{"compound": "monoclinic SrTeO₄(001) surface", "space_group": "C2/c, monoclinic", "system": "6.2 Å thick layer", "method": "SevenNet-0 (machine-learned potential)", "E_surf [J/m^2]": 0.78}
{"compound": "PbO2", "space_group": "Pnma", "system": "Si substituting for Pb, 1 in 8", "method": "vdW-DF-cx", "remark": "doubtful: the average over energy may be far from the value at the Fermi level itself, and can even change the other way", "density of electronic states g(E) within roughly 0.4 eV on either side of the Fermi level [states/eV per atom]": 0.315}
{"compound": "cubic MgRuCoSi", "space_group": "F4̄3m, cubic", "method": "r²SCAN", "atomic volume [Å³ per atom]": 12.2}
{"compound": "tetragonal Sr₄PbS₅(110) surface", "space_group": "I4/m, tetragonal", "system": "20.0 Å thick layer", "method": "BLYP", "electron affinity [eV]": 0.96}
{"compound": "hexagonal RuCoNi₂", "space_group": "P6̄m2, hexagonal", "method": "MACE-MPA-0 (machine-learned potential)", "G_VRH [GPa]": 109.7, "E_VRH [GPa]": 282.5, "elastic stiffness constant C11 [GPa]": 388.8, "elastic stiffness constant C12 [GPa]": 184.9, "elastic stiffness constant C13 [GPa]": 107.1, "elastic stiffness constant C33 [GPa]": 425.6}
{"compound": "monoclinic SrZrPdTe₃", "space_group": "P2₁/m, monoclinic", "system": "Fe dopant on a Pd site (Fe_{Pd}), 1 of 4 replaced", "method": "PBEsol+SOC", "remark": "doubtful: the moment doesn't fit the electron count, so bands are partly filled on this k-mesh", "total spin magnetic moment of the cell [Bohr magnetons]": 2.216, "maximum atom-resolved spin moment [Bohr magnetons]": 2.629, "maximum on-site orbital magnetic moment (absolute value) [Bohr magnetons]": 0.133}
{"compound": "rhombohedral GaAl₃PSb₃(112̄0) surface", "space_group": "R3m, rhombohedral", "system": "10.6 Å thick layer", "method": "r2SCAN+rVV10", "E_surf [J/m^2]": 0.68}
{"compound": "tetragonal Sr₃MnFeO₇", "space_group": "I4mm, tetragonal", "system": "F dopant on an O site (F_{O}) (next to 1 Fe and 1 Mn), 1 of 28 replaced", "method": "r²SCAN", "remark": "doubtful", "DOS spin polarization near E_F [%]": 45.69, "total spin magnetic moment of the cell [Bohr magnetons]": 28.38}